Simulation summary

Calculations on TiCr2S6 (C2/m) with optB86b-vdW yield a density of states within about 0.2 eV of the Fermi level of 0.478 states/eV per atom, a spin polarisation near the Fermi level of 66.96 % and a largest spin moment on one atom of 2.349 μB. With HSE, we obtain for MnPd2 (Cmcm) (in the MnFe2 lattice) a density of states within about 0.2 eV of the Fermi level of 0.237 states/eV per atom, a spin polarisation near the Fermi level of -31.59 % and a largest spin moment on one atom of 3.760 μB. Experimentally, unstrained MnPd2 (orthorhombic, Pnma) has an ordered moment of 4 μB (powder, for Mn, sample with 32 at% Mn, neutron diffraction). Calculations on AuOF (C2/m) with HSE yield a density of states within about 0.2 eV of the Fermi level of 0.434 states/eV per atom. Calculations on In3N2As (I4/mmm) with HSE yield a density of states within about 0.2 eV of the Fermi level of 0.127 states/eV per atom. Calculations on BaCu2SnGe (I4mm) (-1.2% biaxial strain in the (001) plane) with r²SCAN yield a density of states within about 0.2 eV of the Fermi level of 0.369 states/eV per atom, an energy relative to the unstrained cell of 2.282 meV/atom and a mean in-plane stress, positive in tension of -1.387 GPa. Calculations on Pd5ZnBi (P4/mmm) (+3% biaxial strain in the (001) plane, other dimensions held) with GGA-PBEsol (remark: doubtful) yield a density of states within about 0.2 eV of the Fermi level of 0.631 states/eV per atom. With GGA-PBEsol, we obtain for Cu4Zn3 (Immm) (under 5 GPa pressure) a density of states within about 0.2 eV of the Fermi level of 0.262 states/eV per atom. Calculations on CoAu2Sn2 (P3m1) with GGA-PBEsol yield a density of states within about 0.2 eV of the Fermi level of 0.467 states/eV per atom, a shear modulus (Hill average) of 25.75 GPa, a Young's modulus (Hill average) of 71.84 GPa, an elastic constant C11 of 154.7 GPa, an elastic constant C12 of 102.5 GPa and an elastic constant C13 of 99.48 GPa. With TASK, we obtain for SrVF6 (Fm-3m) a density of states within about 0.2 eV of the Fermi level of 1.019 states/eV per atom, a spin polarisation near the Fermi level of 100 % and a largest spin moment on one atom of 1.089 μB. Calculations on CsCoS2 (Immm) (ε_biax = -2.25% in the (100) plane) with SOGGA yield a density of states within about 0.2 eV of the Fermi level of 0.855 states/eV per atom, a spin polarisation near the Fermi level of -30.28 % and a largest spin moment on one atom of 0.724 μB. With HSE, we obtain for Pd7Cu2 (C2/m) a density of states within about 0.2 eV of the Fermi level of 0.612 states/eV per atom. Calculations on YNiIn (P-62m) with r²SCAN yield a density of states within about 0.2 eV of the Fermi level of 0.751 states/eV per atom. Calculations on La3Pt2CuIn3 (P-62m) with HSE yield a density of states within about 0.2 eV of the Fermi level of 0.469 states/eV per atom. Calculations on FeIr3Ni2 (Cmmm) (on the lattice of FeCo3Ni2) with GGA-PBEsol yield a density of states within about 0.2 eV of the Fermi level of 0.948 states/eV per atom, a spin polarisation near the Fermi level of -3.11 %, a shear modulus (Hill average) of 270.4 GPa, a Young's modulus (Hill average) of 708.5 GPa, a largest spin moment on one atom of 1.395 μB and a Poisson's ratio (Hill average) of 0.310. Calculations on NbW2Ge2Si4 (Fmm2) with r²SCAN+SOC yield a density of states within about 0.2 eV of the Fermi level of 0.270 states/eV per atom. Calculations on BaLa2O2 (I4/mmm) (+3% biaxial strain in the (110) plane, other dimensions held) with GGA-PBEsol yield a density of states within about 0.2 eV of the Fermi level of 1.064 states/eV per atom, an energy relative to the unstrained cell of 10.34 meV/atom and a mean in-plane stress, positive in tension of 1.714 GPa.